DFT results

[r²SCAN] Sc8AsP3Se4 (space group R-3m): Vzz(As) = 0.04 ×10²¹ V/m², EFG asymmetry (As) = 0.00, abs(CQ) for As = 0.326 MHz, highest NQR transition frequency for As = 0.163 MHz, Vzz(P) = 0.15 ×10²¹ V/m², EFG asymmetry (P) = 0.66
[r²SCAN] WRh3 (space group P63/mmc): perceptual lightness L* = 84, CIE 1976 a* coordinate = 0.00, CIELAB b* (+ yellow, − blue) = -3, C* = 3